| crystal | symmetry | method | remark | result |
|---|---|---|---|---|
| orthorhombic cesium zinc selenide (Cs2Zn3Se4) | Ibam | r2SCAN | - | ΔE for Se(s) release 1.86 eV atom⁻¹; mass fraction released as Se in the first step 20.3 % |
| tetragonal silver neodymium selenide (AgNdSe2) | P-421m | r2SCAN+rVV10 | the crystal is unstable | ΔE for Se(s) release 0.14 eV atom⁻¹ |
| monoclinic thallium hafnium selenide (Tl2HfSe3) | P21/m | r2SCAN+rVV10 | - | ΔE for Se(s) release 1.53 eV atom⁻¹; mass fraction released as Se in the first step 9.6 % |
| TlLaSe2 | R-3m | r2SCAN+rVV10 | - | ΔE for Se(s) release 1.31 eV atom⁻¹; mass fraction released as Se in the first step 6.3 % |
| TlSe-type In0.5Ga0.5Se | I4/mcm | r2SCAN+rVV10 | the crystal is unstable | ΔE for Se(s) release 0.97 eV atom⁻¹ |
| hexagonal silver niobium selenide (AgNbSe2) | P63mc | r2SCAN+D4 | the crystal is unstable | ΔE for Se(s) release 0.16 eV atom⁻¹ |
| LiBa4SbSe3 | P63/mmc | r2SCAN | - | ΔE for Se(s) release 4.76 eV atom⁻¹; mass fraction released as Se in the first step 25.9 % |
| monoclinic KSbP2Se6 | P21 | r2SCAN+rVV10 | - | ΔE for Se(s) release 0.27 eV atom⁻¹; mass fraction released as Se in the first step 34.0 % |